First-principles data

formula; symmetry; case; theory; result
Ni2AsSe2; P63/mmc; sheet, 1 layer; r²SCAN+D3(BJ); "average nearest-neighbor distance ⟨dNN⟩ 2.372 Å; thickness between the outermost atoms 4.843 Å; a 3.562 Å"
TaVWSi6; Fmm2; (110) surface, 7.9 Å film; DFT-r2SCAN; "average nearest-neighbor distance ⟨dNN⟩ 2.448 Å; film thickness measured between the outermost atomic centers 7.469 Å; shortest interatomic contact 2.288 Å"
TaIrSi; Pnma; (110) surface, 8.1 Å film; DFT-r2SCAN; "average nearest-neighbor distance ⟨dNN⟩ 2.434 Å; film thickness measured between the outermost atomic centers 7.229 Å; shortest interatomic contact 2.280 Å"
(110)-oriented tetragonal MoTa3W4 surface; P4/mmm; 11.3 Å thick layer; DFT-r2SCAN; "average nearest-neighbor distance ⟨dNN⟩ 2.724 Å; film thickness measured between the outermost atomic centers 9.053 Å; shortest interatomic contact 2.655 Å"